DFT results

Task: estimate the r2SCAN+rVV10 result for the (100) surface of orthorhombic MoF₆.
Answer: surface energy σ 0.14 J/m^2

Q: What does r²SCAN give for the (0001) surface of Pd₂KSe₃ in R3̄m?
A: The surface energy σ is 0.16 J/m^2.